DFT results

[optB86b-vdW] BaCu4As2 in Cmmm, at 5 GPa: calculated band gap = 0.0 eV
[HSE06] ZnHfF6 in R-3: calculated band gap = 8.7 eV
[LDA] HfSnSSe₃ in Cm: calculated band gap = 0.5 eV
[HSE06] rhombohedral KNbO3 in R3m, -2% biaxial strain in the (11-20) plane: calculated band gap = 3.3 eV
[r²SCAN] Ca₂ZnAl₆ in C2/m: calculated band gap = 0.0 eV
[HSE06] MgHg3ZnS5 in R3m: calculated band gap = 1.1 eV
[GGA-PBEsol] W₃Ta in Ama2: calculated band gap = 0.0 eV
[r²SCAN] MgCu₃ in I4/mmm: calculated band gap = 0.0 eV
[HSE06] Ta₅V in P4/mmm, uniaxial [110] strain of +1.5%: calculated band gap = 0.0 eV
[DSH] InGaP2 in P3m1, -2.25% uniaxial strain along [1-100]: calculated band gap = 1.5 eV [experimental value: unstrained Ga0.5In0.5P (alloy, F-43m): band gap 1.85 eV (direct)]
[HSEsol] Sr₂InSi in Amm2: calculated band gap = 0.0 eV
[r²SCAN0] LuZnPO in R3̄m: calculated band gap = 2.6 eV
[rSCAN] NaCl-type MgTe: calculated band gap = 0.9 eV [experimental value: MgTe (phase not stated): band gap 3.5 eV (approximate value)]
[HSE06] HfPbGe2O8 in Pmmm: calculated band gap = 2.1 eV
[OFR2] Ag₂CdI₄ in I4̄2m, +2.4% (100) biaxial strain, out-of-plane dimension fixed: calculated band gap = 1.9 eV
[LDA] alpha-SnS in Pnma, +2.4% biaxial strain in the (010) plane, other dimensions held: calculated band gap = 1.1 eV [experimental value: unstrained SnS (Pnma): band gap 1.07 eV]